DFT results

α-cristobalite SiO2(101) with 4.9 Si-CH3 per nm², C atom (in CO; bonded to O, and to C and Si of the surface) of reacted CO (turned into C2H3O (with CH3 from the slab, on Si)), coverage 0.61 per nm²
functional: HSE06 ΔSCF on r2SCAN+rVV10 geometries
remark: its lab check passed, but had no case like this; other products may be lower; less sure, as electrons probably drifted into a level that the hole pulls down
BE(C 1s) relative to E_vac of the surface prior to adsorption (single-line experimental calibration): 292.04 eV